DFT results

SrHI in P4/nmm was studied in GW (G₀W₀@r2SCAN), where its theoretical band gap equals 5.2 eV.
K2TlVO4 in Pmmn was studied in hybrid DFT (HSE06), where its theoretical band gap equals 4.4 eV.